At the SevenNet-0 (machine-learned potential) level, NaLiTa2O6 in R32 shows a mixing energy relative to LiTaO3 and NaTaO3 in the R-3c structure of 17.41 meV atom⁻¹.